DFT results

Formula, Space group, Theory, Remark, Electron effective mass m* [m_0]
GaIn2B2As5, Cm, HSE06, doubtful, 0.24
CsLiSO4, No. 216, r2SCAN, -, 0.60
Mg3BN3, P4/mmm, rVV10, doubtful: the gap is so narrow that the bands may be inverted, 0.25
Na3LiCl4, No. 44, r2SCAN, -, 0.48
InFBrI, No. 160, BEEF-vdW, -, 0.19
CaBi2ZrO6, No. 146, LDA, -, 0.96
Sr5Se3STe, No. 8, r2SCAN, doubtful, 0.39
BaPbHfZrO6, No. 8, PBEsol, -, 0.43
RbCs2K2F5, No. 12, r2SCAN, -, 0.47
ScGe2TaO6, No. 38, TASK, doubtful, 1.03
CsLiSeO4, No. 216, r2SCAN, -, 0.63
BeMg3Te3S, No. 8, vdW-DF3-opt2, -, 0.25
InSbS4, C2/m, PBEsol, doubtful, 0.26
RbKH2I4, No. 23, PBEsol, doubtful, 0.29
CuAgCdSnS2Te2, No. 5, HISS, -, 0.14
K6OPo2, P-3m1, rev-vdW-DF2, -, 0.20